Computed values

- PtMn3 [Pm-3m, cubic], 120-degree spin ordering: PBEsol net magnetic moment 0.00 μB per atom
- orthorhombic iron disilicide, -1% isotropic strain within the (010) plane: DSH calculated smallest direct gap 1.589 eV [measured: FeSi2 (β, Cmce): smallest direct gap = 0.87 eV (single crystal, 300 K, p-type, from fit to temperature dependence, optical absorption)]